Computed values

[transition-state theory on ωB97M-V//PBE0-D3(BJ)] the gas-phase reaction SiH3(OtBu) → SiH2 + tBuOH (remark: not checked against measurements): log10 k∞ (s⁻¹) at 200 °C = -21.4, log10 k∞ (s⁻¹) at 300 °C = -15.3, log10 k∞ (s⁻¹) at 400 °C = -11.0
[HSE06] Sr2Pd2Al (space group Fdd2), r2SCAN structure, axes c < a < b: Sharvin conductance per unit area through the (111) plane = 0.213 ×10¹⁵ S/m²
[RPBE//rev-vdW-DF2] atomic B adlayer on Cu(111), 0.9 nm² surface supercell: average formation energy per adsorbate at a coverage of 1.1 nm⁻², relative to gas-phase BH3 and H2 = 1.16 eV, average formation energy per adsorbate at a coverage of 23.3 nm⁻², relative to gas-phase BH3 and H2 = -0.54 eV
[RPBE] RhAl (CsCl prototype), Σ5 (310)[001] symmetric tilt grain boundary, interstitial H, 1 solute atom per 0.84 nm² (remark: not checked against measurements): solute-induced change in the work of separation per solute atom in the Rice-Wang model, solute staying where cleavage leaves it (negative = embrittling) = -0.27 eV
[r2SCAN-D4//ωB97X-D3(BJ)] dissociation of IrCl(PF3) into Ir(PF3) and Cl in the gas phase (remark: not checked against measurements): BDE at 0 K = 3.50 eV
[LAK on r2SCAN geometries] amorphous indium gallium zinc oxide with an atomic ratio of In:Ga:Zn = 5:1:6, In atom (bonded to 6 O; 2.97 Å from the defect) at an O vacancy holding two H (charge +2; as one H on metal and a hydroxyl; the missing O was bonded to 3 In; nearest metals In at 2.0 Å, In at 2.3 Å, In at 2.6 Å, In at 2.9 Å and In at 3.3 Å) (remark: such values missed their lab check, which had only other elements; a learned potential made the glass): ¹¹⁵In C_Q = 132 MHz
[ωB97M-V//ωB97X-D3(BJ)] the gas-phase dissociative electron attachment e⁻ + Rh(acac)(C2H4) → Rh(C2H4) + acac⁻, acac: acetylacetonato (remark: not checked against measurements): thermodynamic energy threshold E_thr at 0 K = 0.66 eV
[r2SCAN] wurtzite beryllia, H interstitial complexed with the Be vacancy, most stable geometry for each charge state (remark: not checked against measurements): charge-state -1 relaxation volume, Fermi level pinned to the valence band edge = 2.8 Å3, relaxation volume at charge -1, Fermi level at the bottom of the conduction band = -5.1 Å3, strain derivative of the defect formation energy, dE_f/dε, for biaxial tension in the (001) plane, q = -1, E_F at the VBM = -111 meV/%, rate of change of the formation energy with uniaxial-stress tensile strain along [100], q = -1, Fermi energy at the valence band edge, lowest value over orientations = -58 meV/%, maximum strain derivative of the defect formation energy over orientations, uniaxial tension along [100], charge state -1, Fermi level at the VBM = -34 meV/%